Simulation summary

## WOSeCl6 (space group C2)
r2SCAN+rVV10 results
density: 3.61 g/cm³
energy above competing phases: 47 meV/atom
cohesive energy: 3.48 eV/atom

## Pt2Ta (space group Cmcm)
r2SCAN+rVV10 results
density: 19.82 g/cm³
energy above competing phases: -67 meV/atom
cohesive energy: 7.68 eV/atom
states at Fermi level: 0.34 per eV per atom

## SnAl6Ga4 (space group Immm)
r²SCAN results
density: 4.73 g/cm³
cohesive energy: 3.21 eV/atom
states at Fermi level: 0.372 per eV per atom

## ZrGeTe (space group P4/nmm)
r2SCAN+rVV10 results
density: 7.07 g/cm³
energy above competing phases: -59 meV/atom
cohesive energy: 5.10 eV/atom
states at Fermi level: 0.18 per eV per atom
expt.: density 7.51 g/cm³ (tetragonal, directly measured, not X-ray)

## Mg2PdSi2 (space group I41/amd)
GGA-PBEsol results
density: 4.17 g/cm³
states at Fermi level: 0.21 per eV per atom

## Al2GaSe3Br2 (space group P-3m1)
r2SCAN+D4 results
density: 4.00 g/cm³
energy above competing phases: 11 meV/atom

## LaAgSi (space group P-6m2)
r²SCAN results
density: 6.39 g/cm³
energy above competing phases: 41 meV/atom
states at Fermi level: 0.50 per eV per atom

## CdAg2Y2 (space group I4/mmm)
GGA-PBE results
density: 7.14 g/cm³
energy above competing phases: 1 meV/atom
cohesive energy: 3.19 eV/atom
states at Fermi level: 0.53 per eV per atom